DFT results

Calculations on the elementary step HI* + O* → OH* + I* on Ni2Al3(10-11) with Al termination with rev-vdW-DF2 (remark: this method missed its lab check) yield an activation energy relative to the separately adsorbed reactants of 0.16 eV.
With r2SCAN on r2SCAN+rVV10 geometries, we obtain for an unsupported 6-cation-layer slab model of the rutile (P42/mnm) TiO2 (110) surface (2×1 cell, bare, doped with 1 Si for Ti per 38 Å² cell, dopants in the second cation layer) (remark: the same calculation in r2SCAN+rVV10 missed its lab check) a segregation energy E_seg with respect to the middle of the film (negative values favor segregation) of -0.064 eV per Si.
Calculations on a Ge atom (bonded to 3 Si at 2.39 to 2.47 Å; 2.0 Å from the defect's centre; 6.6 Å into the Si0.75Ge0.25 from the interface) at a Ge vacancy (charge -1; spin moment 1 μB; 7.7 Å into the Si0.75Ge0.25 from the interface) in a stack of SiO2 on Si0.75Ge0.25(001) strained to Si with HSE06 ΔSCF (remark: atoms' shifts narrowly missed their lab check; one small model of the interface; the alloy is an ordered stand-in; the mean of any spin-split line) yield a XPS binding-energy shift of Ge 2p from the same atom's defect-free value of -0.78 eV.
Calculations on a C atom (in C2H5Zn; bonded to 3 H and C) of reacted ZnEt2 (split into C2H5Zn (on Ta) and C2H5 (on Ta)) on bare Ta(110) (coverage 0.81 per nm²) with RPBE ΔSCF on r2SCAN+rVV10 geometries (remark: not checked against measurements; other products may be lower; a charge-transfer final state, so the main line may lie higher) yield a C 1s core-level shift vs. C bonded to 3 H and C in gaseous DEZ (adsorbate-free surface work function added) of -1.24 eV.
With r2SCAN, we obtain for Be_Si at a 90° Si-core Shockley partial on the (0001) basal plane of carborundum (space group #186) (4H polytype, Burgers vector 1/3⟨1-100⟩, line along ⟨11-20⟩, glide plane (0001), core structure: glide set, with the double-period reconstruction, one defect per 12.3 Å of line) a nearest-neighbor distance of Be at the dislocation core, charge state 0 of 1.75 Å, a Löwdin charge on Be at the dislocation core in charge state 0 of 1.49 e, a distance of the lowest-energy site from the dislocation core centre, charge state 0 of 0.7 Å and an excess Voronoi cell volume in the defect-free core at its preferred segregation site (charge state 0) of 11.0 %.
With ωB97X-V, we obtain for the reactant complex of the gas-phase ligand exchange Mo(C2H5)Cl3 + Zn(C2H5)2 → Mo(C2H5)2Cl2 + Zn(C2H5)Cl (triplet) a Mo-Cl internuclear distance for the bond broken in going from reactants to products of 2.29 Å, a MBO(Mo–Cl) for the bond broken during the reaction of 0.98, a Zn-C internuclear distance for the bond broken in going from reactants to products of 2.03 Å, a MBO(Zn–C) for the bond broken during the reaction of 0.72, a Mo–C separation for the bond created by the reaction of 2.59 Å and a Mayer bond order for the molybdenum–carbon bond established in the course of the reaction of 0.31.
With LAK on r2SCAN geometries, we obtain for Ge-doped cubic BN (F-43m) with 3.12% of the N sites substituted (2.7×10²¹ cm⁻³) (periodic array of neutral dopants, at the undoped r2SCAN lattice, site symmetry 3m, no spin-orbit coupling) (remark: not checked against measurements; another form is close in energy, and other methods may prefer it) a total magnetic moment per dopant of 1 μB, a Ge magnetic moment of 0.33 μB and a magnetic moment on the atoms neighboring Ge of 0.27 μB.
With r2SCAN+rVV10, we obtain for an adsorbed iron cluster of 6 atoms on clean ZrN(100) (lowest flat-lying form) (remark: its magnetic state differs between methods; the flat form isn't level) a r_min(Fe-Fe) within the cluster of 2.34 Å, a shortest interatomic distance to N in the surface of 1.92 Å, a Q_Bader of the cluster of -0.59 e, a total Hirshfeld spin moment of the cluster of 18.6 μB and an E_adh, frozen free-cluster reference (positive = bound) of 10.13 eV.
With r2SCAN, we obtain for a Sn dopant on a Hf site complexed with the H interstitial in m-hafnium(IV) oxide (net spin 0 μB at charge +1 and 1 μB at charge 0) (remark: one charge is never the lowest (negative U); from an extrapolated curve; such barriers missed their lab check, and real ones can be far lower) an Eb,n (classical, CC diagram, q = +1 before capture) of 0.00 eV and an activation barrier for capture of an electron at charge +1, Marcus model of 0.01 eV.
With r2SCAN+rVV10//rev-vdW-DF2, we obtain for Co(CH2CHCH2)(CO)3* → Co(CO)3* + CH2CHCH2* on Si/CoSi2(111) (Si-terminated substrate, 16.1 added Si/nm²) (1.49 nm² cell) (remark: the same calculation in rev-vdW-DF2 missed its lab check on clean surfaces' barriers; it binds differently on the clean surface; the clean surface's value is doubtful) a TS energy shift, covered minus clean surface, gas-referenced of -0.13 eV.
Calculations on a Zn atom (bonded to 4 O; 3.75 Å from the defect) at an O vacancy with one H 3.2 Å away (charge -1; as H on metal; the missing O was bonded to 1 In, 1 Ga and 1 Zn; the metals nearest to the vacant site are In at 1.7 Å, In at 2.0 Å, In at 2.3 Å, Zn at 2.3 Å and Zn at 3.7 Å) in a-In–Ga–Zn–O with cation ratio In:Ga:Zn = 5:1:6 with LAK on r2SCAN geometries (remark: such values missed their lab check; a learned potential made the glass; the structure isn't a minimum in HSE06; metals trap two of the electrons, and in HSE06 such forms are almost never as stable as charge +1) yield a QCC C_Q for Zn-67 of -15.0 MHz.
With r2SCAN, we obtain for a Ga atom (bonded to 5 O; 3.98 Å from the defect) at an O vacancy (charge +2; the missing O was bonded to 4 Zn; nearest metals Zn at 2.3 Å, Zn at 2.5 Å, Zn at 2.7 Å, Zn at 2.7 Å and Ga at 3.3 Å) in amorphous Ga-Zn-O with Ga:Zn = 1:1 (remark: not checked against measurements; a learned potential made the glass; without the cell's charged background, about 0.2 eV higher per unit of positive charge; with the core hole its sign may differ) an initial-state ΔBE(Ga 1s) vs. the Ga mean in the defect-free film of 0.41 eV and a Ga 1s binding energy shift without final-state effects, relative to the same atom in the absence of the defect of 0.31 eV.
Calculations on an Er dopant on a Sr site in cubic strontium titanium trioxide (space group #221) with DD-RSH-CAM (remark: a further charge may be stable; this method missed its lab check) yield a highest stable defect charge state of 1 e and a lower limit of the stable charge states of 0.00 e.
Calculations on Fe diffusion via vacancies in titanium aluminum carbide Ti2AlC (space group #194) (on Al's site, paired with a vacancy of Al) with PBEsol on r2SCAN geometries (remark: not checked against measurements) yield a solute–vacancy binding enthalpy at 0 K (positive when the pair is bound) of 0.15 eV.
Calculations on an O atom (neighbours Zn at 1.90 Å (which has 4 O), Zn at 1.92 Å (4 O), Zn at 2.00 Å (3 O), Zn at 2.00 Å (4 O); 2.61 Å from the defect) at an O vacancy (charge 0; the missing O was bonded to 4 Zn; nearest metals Zn at 1.6 Å, Zn at 1.7 Å, Zn at 1.8 Å, Zn at 2.5 Å and In at 3.0 Å) in amorphous In-Zn-O with In:Zn = 1:5 (1 eV broadening, energy scale calibrated to ZnO's measured peak) with r2SCAN with half a core hole (remark: such values missed their lab check; a learned potential made the glass; it may ionize in a larger cell) yield an O K-edge onset energy (σ = 0.25 Mb) of 531.87 eV, an intensity-weighted mean energy of the O K-edge absorption (528–548 eV) of 538.94 eV, a 1st peak energy in O K-XANES (of 3 peaks) of 533.7 eV, a photon energy of O K-edge absorption peak 2 of 3 of 538.1 eV and an O K-edge XANES peak position (peak 3 of 3) of 545.3 eV.
Calculations on substitutional Cl on the Co sublattice at the B20 CoSi(001)/bcc Ta(110) coincidence interface (most stable site, one solute atom per 1.15 nm², matched at 6:15 surface cells, rotated by 1°, Ta strained by 2.7% and -3.2%) with r2SCAN (remark: an idealized interface, with no sites tried inside the Ta; r2SCAN probably overstates its magnetism; the host has moments that may be an artifact; the interface was relaxed in a higher electronic state) yield a solute-to-nearest-Co distance for the Cl solute of 2.24 Å, a solute-to-nearest-Ta distance for the Cl solute of 2.37 Å, a solute-to-nearest-Si distance for the Cl solute of 2.64 Å, a Cl solute charge from Bader analysis of -0.95 e and a Cl solute Voronoi volume of 14.4 Å³.